DFT-HSE06 predicts that BLiO$_4$Si [I$\bar{4}$] has a formation energy of -2.7 eV/atom. rev-vdW-DF2 gives AuI$_2$Li$_4$N [Immm] a calculated energy band gap of 0.8 eV.